Task: estimate the DFT-PBEsol result for a neutral O vacancy defect (Vac_O) (next to 1 Ni and 2 Pt) in a sheet of Pt3NiO8 (36-atom cell).
Answer: thickness t measured between outermost atomic centres 2.020 angstrom, mean outward displacement of first-shell atoms from the defect site -0.046 angstrom and maximum change in position of a host atom 0.099 angstrom